First-principles data

Calculations on Al2ZrO5 (Cmcm) (+1% biaxial strain in the (001) plane, other dimensions held) with HSE06 yield a theoretical band gap of 6.4 eV.
With PBEsol, we obtain for MoVSi₂ (Pmm2) a volume of 14 Å³ per atom.
With HSE06, we obtain for SnZr₂ (I4/mcm) an energy of formation of -0.5 eV per atom.
Calculations on lithium iodide (P3̄m1) (+1% uniaxial strain along [1-100]) with HSE06+D3 yield a mean transverse strain of -0.435 %.